HSE06+D3 gives Zr₂N₂Se [P-3m1] a static dielectric constant ε0 of 21.7.

the Bethe-Salpeter equation (on r2SCAN's bands) predicts that BNH₂ [R3m] has a Bethe-Salpeter binding energy Eb of the first singlet exciton of 0.427 eV, an energy of the first bright exciton relative to the lowest singlet exciton of 330 meV and a singlet–triplet energy gap ΔEST of 30.2 meV.